{"formula": "α-quartz SiO2", "sg": "P3221", "case": "Pb on Si's site, charge -1, spin 1/2, about C1 symmetry, nucleus: O with 1 Si at 1.58 Å and 1 Pb at 2.10 Å, 2.1 Å from the atom with the most spin", "xc": "r2SCAN on HSE06 geometries", "remark": "in a test radical the isotropic part was over 25% off the all-electron value", "a_iso(¹⁷O) [MHz]": -72.5, "¹⁷O anisotropic HFCC A_aniso (A∥ = A_iso + 2A_aniso) [MHz]": -17.7}
{"formula": "amorphous In-Ga-Zn-O (In:Ga:Zn = 2:1:1)", "case": "O atom (bonded to 3 In and 1 Ga; 2.76 Å from the defect) at an O vacancy (charge +2; the missing O was bonded to 2 In and 1 Ga; nearest metals In at 2.0 Å, In at 2.3 Å, Ga at 2.5 Å, In at 3.1 Å and In at 3.4 Å)", "xc": "HSE06 on r2SCAN geometries", "remark": "such values missed their lab check; a learned potential made the glass; includes a lasting rearrangement of the glass", "¹⁷O quadrupole coupling C_Q (eQV_zz/h) [MHz]": -2.63}
{"formula": "sixfold-coordinated site on the α-AlF3 (01-12) surface", "case": "ligand transfer F* + Ga(NMe2)3 → NMe2* + GaF(NMe2)2, which hands NMe2 to a top Al atom (originally bonded to 6 F), lateral cell area of 1.92 nm²", "xc": "ωB97M-V//r2SCAN+rVV10", "remark": "r2SCAN+rVV10 missed its lab check on barriers; the saddle may be that of another motion", "activation energy from the adsorbed state [eV]": 1.94, "E_TS relative to the separated reactants [eV]": -1.51, "reverse reaction barrier with the products still adsorbed [eV]": 0.85, "overall barrier including desorption (largest rise from any state to a later one) [eV]": 3.95}
{"formula": "RhSi", "sg": "Pnma, no. 62", "case": "one C atom captured by the Si monovacancy, C–Rh coordination number 5, E_f(V_Si) included, reference states: diamond and elemental Si", "xc": "r2SCAN+rVV10 on rescaled r2SCAN geometries", "remark": "not checked against measurements", "energy of solution ΔE_sol (ZPE not included) [eV]": 4.25}
{"formula": "amorphous In-Ga oxide (In:Ga = 2:1)", "case": "In atom (bonded to 6 O; 3.81 Å from the defect) at an O vacancy (charge +2; the missing O was bonded to 4 In; nearest metals In at 2.2 Å, In at 2.4 Å, In at 2.6 Å, In at 2.7 Å and In at 3.5 Å)", "xc": "HSE06 on r2SCAN geometries", "remark": "such values missed their lab check, which had only other elements; a learned potential made the glass", "QCC C_Q for In-115 [MHz]": 218}
{"formula": "gaseous Te(OH)(OEt)", "case": "name: ethoxo(hydroxo)tellurium", "xc": "binary-encounter-Bethe (BEB) theory on G0W0 levels//ωB97X-D3(BJ)", "remark": "not checked against measurements", "k_ion (Maxwellian electrons, k_BT = 2 eV) [m³/s]": 6.5e-16, "k_ion (Maxwellian electrons, k_BT = 3 eV) [m³/s]": 4.1e-15, "k_ion (Maxwellian electrons, k_BT = 5 eV) [m³/s]": 2.3e-14, "k_ion (Maxwellian electrons, k_BT = 10 eV) [m³/s]": 1.1e-13}
{"formula": "3C-SiC", "sg": "F-43m", "case": "W on Si's site, neutral, 2 unpaired electrons, 1e20 defects/cm³", "xc": "r2SCAN + T-matrix and Boltzmann transport", "remark": "this method missed its lab check; leaves out scattering by the defect's spin or reorientation", "κ_L reduction at room temperature [%]": 65, "extra thermal resistivity at room temperature [m K/kW]": 3.6}
{"formula": "gas-phase reaction ZrEt(OMe)3 → Zr(OMe)3 + Et", "xc": "a collision-limit estimate on ωB97M-V//PBE0-D3(BJ)", "remark": "not checked against measurements", "log10 of an upper bound on the high-pressure rate constant in s⁻¹ at 400 °C": -1.7}